Computed values

We ran PBE0-D3(BJ)//ωB97X-D3(BJ) on gaseous Ir(OH)⁻ (quartet, anion of: hydroxoiridium) (remark: a ground state's spin is unsure) and found that its electronic energy of the doublet relative to the quartet is 0.07 eV.
When gaseous Nb(NMe2)2 (name: bis(dimethylamido)niobium) is calculated with r2SCAN-D4//ωB97X-D3(BJ) (remark: the doublet is spin-contaminated, so the true gap may differ much), the electronic energy of the doublet relative to the quartet is 0.30 eV.
We ran B2GP-PLYP-D3(BJ)//ωB97X-D3(BJ) on gaseous RuF(NH2)⁺ (quartet, cation of: amidofluororuthenium) (remark: the doublet is spin-contaminated, so the true gap may differ much; spin-contaminated) and found that its electronic energy of the doublet relative to the quartet is 0.25 eV.
We ran r2SCAN-D4//ωB97X-D3(BJ) on gaseous CoCp(CO)⁺ (quartet, cation of: carbonyl(cyclopentadienyl)cobalt) (remark: the doublet is spin-contaminated, so the true gap may differ much; a ground state's spin is unsure) and found that its electronic energy of the doublet relative to the quartet is -0.11 eV.
When gaseous RhF2(NH2)⁺ (quartet, cation of: amidodifluororhodium) is calculated with r2SCAN-D4//ωB97X-D3(BJ) (remark: the doublet is spin-contaminated, so the true gap may differ much; a ground state's spin is unsure), the electronic energy of the doublet relative to the quartet is 0.20 eV.
We ran r2SCAN-D4//ωB97X-D3(BJ) on gaseous Ru(NMe2) (name: (dimethylamido)ruthenium) (remark: the doublet is spin-contaminated, so the true gap may differ much) and found that its electronic energy of the doublet relative to the quartet is 0.37 eV.
When gaseous NbH2 (name: niobium dihydride) is calculated with PBE0-D3(BJ)//ωB97X-D3(BJ) (remark: the doublet is spin-contaminated, so the true gap may differ much), the electronic energy of the doublet relative to the quartet is 0.54 eV.
When gaseous Ru(C6H6)⁻ (quartet, anion of: (benzene)ruthenium) is calculated with ωB97M-V//ωB97X-D3(BJ) (remark: the doublet is spin-contaminated, so the true gap may differ much), the electronic energy of the doublet relative to the quartet is 0.24 eV.
When gaseous TaClBr2⁻ (quartet, anion of: dibromochlorotantalum) is calculated with r2SCAN-D4//ωB97X-D3(BJ), the electronic energy of the doublet relative to the quartet is 0.28 eV.
When gaseous TiMe (name: methyltitanium) is calculated with r2SCAN-D4//ωB97X-D3(BJ) (remark: the doublet is spin-contaminated, so the true gap may differ much), the electronic energy of the doublet relative to the quartet is 0.48 eV.
We ran r2SCAN-D4//ωB97X-D3(BJ) on gaseous Os(OH)2⁻ (quartet, anion of: dihydroxoosmium) (remark: the doublet is spin-contaminated, so the true gap may differ much) and found that its electronic energy of the doublet relative to the quartet is 0.35 eV.
We ran r2SCAN-D4//ωB97X-D3(BJ) on gaseous Rh(MeCp)⁻ (quartet, anion of: (methylcyclopentadienyl)rhodium) (remark: the doublet is spin-contaminated, so the true gap may differ much) and found that its electronic energy of the doublet relative to the quartet is 0.42 eV.
We ran r2SCAN-D4//ωB97X-D3(BJ) on gaseous Ru(CNMe)⁺ (quartet, cation of: (methyl isocyanide)ruthenium) (remark: the doublet is spin-contaminated, so the true gap may differ much) and found that its electronic energy of the doublet relative to the quartet is 0.49 eV.
We ran PBE0-D3(BJ)//ωB97X-D3(BJ) on gaseous Mo(iPrCp)H2 (name: dihydrido(isopropylcyclopentadienyl)molybdenum) and found that its electronic energy of the doublet relative to the quartet is 0.25 eV.